* HfSc₂Si (No. 80): DFT-r2SCAN largest atomic moment 0.20 μB, magnetisation 0.00 T, size of the spin polarisation at Fermi level 0.00 %, lead of parallel spins over the best other order -4 meV per magnetic atom
* C₂GaMn₂Ti (No. 194), double counting: fixed, bands: r2scan, kelvin: 600: r²SCAN+DMFT at 600 K with a fixed double counting, paramagnetic paramagnet's gap by DMFT 0.0 eV, paramagnet's largest lasting local moment along one axis by DMFT 1.30 μB, largest instantaneous local moment along one axis by DMFT 2.25 μB
* sulvanite-type Cu₃Se₄Ta(100) slab: r²SCAN+rVV10 (remark: may be polar) surface energy 0.78 J/m2
* Au2RuO5 (P21/m): DFT-r2SCAN formation energy -0.47 eV/atom
* Ga₃Ge₂Zn₂ (No. 166), spin-paired calculation: DFT-r2SCAN formation energy 0.05 eV/atom
* Hf2Si3Bi2 (P21/m): r²SCAN+rVV10 volume 22.3 Å³/atom
* multilayer CO₂Ti₂ MXene: r²SCAN+rVV10 density 4.30 g/cm³, energy above competing phases 162 meV/atom, cohesive energy 6.94 eV/atom
* Nb₃Te₆Ti(112̄1) slab (No. 182): r²SCAN+rVV10 surface energy 0.91 J/m2
* Nb₅Si₂ (No. 11): DFT-r2SCAN density 7.35 g/cm³, energy above competing phases 4 meV/atom, cohesive energy 6.49 eV/atom, states at Fermi level 0.46 per eV per atom
* Br₂Fe₁₀H₂O₁₅ (No. 5): r²SCAN+U+rVV10 magnetic moment 0.00 μB/atom
* Ag₂HfO₅V (No. 33): r²SCAN+U density 6.38 g/cm³, energy above competing phases 111 meV/atom
* Al₇C (No. 148): DFT-r2SCAN volume 14.8 Å³/atom